{"compound": "amorphous InGaZnO4", "system": "O atom (bonded to 1 Ga and 3 Zn; 2.64 Å from the defect) at interstitial H (charge -1; as H on metal; nearest metals Zn at 1.7 Å, Zn at 1.7 Å, Ga at 2.2 Å, In at 2.8 Å and In at 3.0 Å)", "method": "HSE06 on r²SCAN geometries", "remark": "such values missed their lab check; a learned potential made the glass; usually not the lowest form at this charge", "¹⁷O quadrupolar coupling constant C_Q [MHz]": 2.37}